1. Hf2ZrPbO8 [I-4]: PBEsol bulk modulus K 186 GPa
2. ZrWSi [Pnma]: PBEsol bulk modulus K 202 GPa